DFT results

Compound; Symmetry; Functional; Remark; Result
Mg-Pd-Al compound Mg6Pd2Al; P-3m1; GGA-PBEsol; -; formation energy -0.29 eV per atom
Co-Cu-Au compound CoCuAu8; Cmmm; EAM (force field); not the ground state; volume 15.9 Å³ per atom